First-principles data

1. ordered Hf0.2Ti0.8N [I4/mmm, #139], uniaxial [110] strain of +1.5%: HSE06 calculated band gap 0.00 eV
2. Zn2SbNi3O8 [R-3m, #166]: HSE06 (remark: not the ground state) calculated band gap 0.00 eV
3. Cs2ScAgBr6 [Fm-3m]: r2SCAN calculated band gap 3.19 eV
4. Nb2Co2GaSb [I-42d, #122]: r²SCAN0 calculated band gap 2.04 eV
5. Ni3Ag [I4/mmm, #139]: HSE12s calculated band gap 0.00 eV
6. KFeO3 [Pm-3m, #221], 120° spin-spiral state: HSE06 calculated band gap 0.00 eV
7. Cl [Cmce, #64], at 6 GPa: HSE06+D3 calculated band gap 4.09 eV
8. SrCaTiO4 [Cmcm], on the lattice of SrCaGeO4: DD-r²SCANH calculated band gap 4.18 eV
9. NiAg2Cu2Ir2 [P1, #1], Cm-type order, 46% pairs of dissimilar atoms: HSE12s calculated band gap 0.00 eV
10. Na2Al2As3 [P2_1/c, #14], biaxially strained by +1.2% in the (010) plane: PBEsol+D3(BJ) calculated band gap 1.19 eV
11. ordered Mg0.5Hg0.25Zn0.25S [Cm, #8], biaxially strained by +1.5% in the (010) plane: r2SCAN calculated band gap 1.64 eV
12. LiBrF6 [R-3m, #166]: HSE06 calculated band gap 4.80 eV
13. ordered Sr0.5Ca0.5Y2O4 [F-43m, #216], -2.4% biaxial strain parallel to (001), zero out-of-plane strain: SOGGA calculated band gap 4.05 eV
14. ordered Al0.5Ga0.5TaO4 [Cm, #8]: PBE0 calculated band gap 6.38 eV
15. TlVBr6 [F-43m]: HSEsol calculated band gap 1.20 eV
16. PtAgCuAl [Pmmm, #47], applied [010]–[100] shear of +2.25%: PBEsol calculated band gap 0.00 eV